When a parallel bilayer of GaSe-type AlS in AbbA BccB stacking (sites lettered from the bottom, anions in capitals) is calculated with r2SCAN+rVV10, the van der Waals gap (distance between facing atomic planes) is 3.265 Å, the ω_shear (rigid layers) is 19.3 cm-1 and the rigid-layer compressional mode frequency is 38.4 cm-1. We ran optB86b-vdW on a bilayer of GaSe-type Ga2SeTe (Te-Ga-Ga-Se from the bottom) on ZrSe2 in AbC AccA stacking (sites lettered from the bottom, anions in capitals, strained to a common lattice) (remark: not checked against measurements; rough, as the gap is nearly or fully closed; sensitive to the choice of valence shells) and found that its van der Waals gap (distance between facing atomic planes) is 3.190 Å. When the AcBbA BcCaB configuration of double-layer In2S3 (α-In2Se3 structure type, inner cations tetrahedral, outer cations octahedral) (under a vertical pressure of 1 GPa, sites lettered from the bottom, anions in capitals) is calculated with DFT (LDA) (remark: not checked against measurements; a layer's own planes slip at some shifts, so it may keep its form only by symmetry), the van der Waals gap (distance between facing atomic planes) is 2.677 Å, the electrostatic potential offset between vacuum plateaus (top minus bottom) is 10.4 mV, the ω_shear (rigid layers) is 19.5 cm-1, the rigid-layer compressional mode frequency is 33.1 cm-1 and the ΔV (electrostatic potential averaged over atomic sites, top layer − bottom layer) is 9.4 mV. We ran r2SCAN+rVV10 on a bilayer of GaSe-type Ga2SSe (S-Ga-Ga-Se from the bottom) on PtSe2 in AbC AccA stacking (sites lettered from the bottom, anions in capitals, strained to a common lattice) (remark: not checked against measurements) and found that its van der Waals gap (distance between facing atomic planes) is 3.144 Å, its electrostatic potential offset between vacuum plateaus (top minus bottom) is 360.0 mV, its ω_shear (rigid layers) is 14.6 cm-1, its rigid-layer compressional mode frequency is 24.8 cm-1 and its Δn_e transferred from the lower to the upper layer is -4.20 ×10¹² cm⁻². When a bilayer of GaSe-type GaInS2 (S-In-Ga-S from the bottom) on GaSe in AbbA BccB stacking (sites lettered from the bottom, anions in capitals, strained to a common lattice) is calculated with optB86b-vdW (remark: not checked against measurements; sensitive to the choice of valence shells), the van der Waals gap (distance between facing atomic planes) is 3.101 Å. When a bilayer of H-WSeTe (Te-W-Se from the bottom) on H-WSeTe (Se-W-Te from the bottom) in AbA BcB stacking (sites lettered from the bottom, anions in capitals) is calculated with r2SCAN+rVV10 (remark: not checked against measurements), the van der Waals gap (distance between facing atomic planes) is 3.683 Å, the electrostatic potential offset between vacuum plateaus (top minus bottom) is -28.7 mV, the ω_shear (rigid layers) is 12.3 cm-1, the rigid-layer compressional mode frequency is 21.9 cm-1, the valence band splitting at the K point (top two bands) is 44 meV and the ΔV (electrostatic potential averaged over atomic sites, top layer − bottom layer) is -26.3 mV. We ran DFT (LDA) on a bilayer of GaSe-type Ga2SSe (S-Ga-Ga-Se from the bottom) on ZrS2 in AbC AccA stacking (sites lettered from the bottom, anions in capitals, strained to a common lattice) (remark: not checked against measurements) and found that its van der Waals gap (distance between facing atomic planes) is 2.882 Å, its electrostatic potential offset between vacuum plateaus (top minus bottom) is 277.1 mV, its ω_shear (rigid layers) is 18.3 cm-1 and its rigid-layer compressional mode frequency is 37.0 cm-1. When a bilayer of boron phosphide on MoSSe (S-Mo-Se from the bottom) in AbA Bc stacking (sites lettered from the bottom, anions in capitals, strained to a common lattice) is calculated with r2SCAN+rVV10 (remark: not checked against measurements), the van der Waals gap (distance between facing atomic planes) is 3.456 Å, the electrostatic potential offset between vacuum plateaus (top minus bottom) is 867.7 mV, the ω_shear (rigid layers) is 28.4 cm-1, the rigid-layer compressional mode frequency is 55.4 cm-1 and the Δn_e transferred from the lower to the upper layer is -5.71 ×10¹² cm⁻². When a heterobilayer with SnS2 on top of polar CuBiP2S6 (√3×√3 on 1×1 cells, rotated by 30°, the polar layer strained to fit, the polar layer's dipole away from SnS2, which lies on its side without the Cu) is calculated with rev-vdW-DF2 (remark: not checked against measurements), the van der Waals gap (distance between facing atomic planes) is 3.030 Å and the step in the planar-averaged electrostatic potential, upper vacuum minus lower is -0.377 V. When the MoSi2N4/MoSi2N4 bilayer at 0° twist in AbBcBbA BcCaCcB registry (at +2% biaxial strain, sites lettered from the bottom, anions in capitals) is calculated with DFT (LDA) (remark: not checked against measurements), the van der Waals gap (distance between facing atomic planes) is 2.976 Å, the electrostatic potential offset between vacuum plateaus (top minus bottom) is 175.8 mV, the ω_shear (rigid layers) is 18.3 cm-1, the rigid-layer compressional mode frequency is 28.8 cm-1 and the ΔV (electrostatic potential averaged over atomic sites, top layer − bottom layer) is 171.4 mV. When a bilayer of H-MoSeTe (Se-Mo-Te from the bottom) in AbA BaB stacking (sites lettered from the bottom, anions in capitals) is calculated with rev-vdW-DF2 (remark: not checked against measurements; sensitive to the choice of valence shells), the van der Waals gap (distance between facing atomic planes) is 3.273 Å. We ran DFT (LDA) on a bilayer of BiTeCl (Te-Bi-Cl from the bottom) on BiTeCl (Cl-Bi-Te from the bottom) in AcB CbA stacking (sites lettered from the bottom, anions in capitals) (remark: not checked against measurements) and found that its van der Waals gap (distance between facing atomic planes) is 3.106 Å, its ω_shear (rigid layers) is 12.9 cm-1 and its rigid-layer compressional mode frequency is 27.3 cm-1. When the AbC AbC stacking configuration of the parallel CdCl2-on-ZrSe2 bilayer (sites lettered from the bottom, anions in capitals, strained to a common lattice) is calculated with optB86b-vdW (remark: not checked against measurements; sensitive to the choice of valence shells), the van der Waals gap (distance between facing atomic planes) is 3.023 Å. When a BP/WSSe heterobilayer (BP above, WSSe ordered S–W–Se bottom to top) in the AbA Ba stacking (sites lettered from the bottom, anions in capitals, strained to a common lattice) is calculated with DFT (LDA) (remark: not checked against measurements), the van der Waals gap (distance between facing atomic planes) is 3.477 Å, the electrostatic potential offset between vacuum plateaus (top minus bottom) is 757.5 mV, the ω_shear (rigid layers) is 12.8 cm-1 and the rigid-layer compressional mode frequency is 49.3 cm-1. When an antiparallel bilayer of CdI2-type ZnBr2 on GaSe in AbbA BaC stacking (sites lettered from the bottom, anions in capitals, strained to a common lattice) is calculated with optB86b-vdW (remark: not checked against measurements; sensitive to the choice of valence shells), the van der Waals gap (distance between facing atomic planes) is 3.265 Å. We ran DFT (LDA) on a bilayer of GaSe-type GaInS2 (S-Ga-In-S from the bottom) on HfSe2 in AbC AbbA stacking (sites lettered from the bottom, anions in capitals, strained to a common lattice) (remark: not checked against measurements) and found that its van der Waals gap (distance between facing atomic planes) is 2.845 Å, its electrostatic potential offset between vacuum plateaus (top minus bottom) is -353.9 mV, its ω_shear (rigid layers) is 18.7 cm-1 and its rigid-layer compressional mode frequency is 30.2 cm-1. We ran rev-vdW-DF2 on an AbbA BaC antiparallel bilayer of CdI2-type ZnCl2 on GaS (sites lettered from the bottom, anions in capitals, strained to a common lattice) (remark: not checked against measurements) and found that its van der Waals gap (distance between facing atomic planes) is 3.132 Å, its electrostatic potential offset between vacuum plateaus (top minus bottom) is 70.5 mV, its ω_shear (rigid layers) is 16.0 cm-1 and its rigid-layer compressional mode frequency is 33.8 cm-1. We ran rev-vdW-DF2 on a bilayer of PtSSe (Se-Pt-S from the bottom) on PtSSe (S-Pt-Se from the bottom) in AbC AcB stacking (sites lettered from the bottom, anions in capitals) (remark: not checked against measurements; sensitive to the choice of valence shells) and found that its van der Waals gap (distance between facing atomic planes) is 2.937 Å.